First-principles data

GaZr3 (Pm-3m) | r2SCAN | magnetic moment: 0.0 μB/atom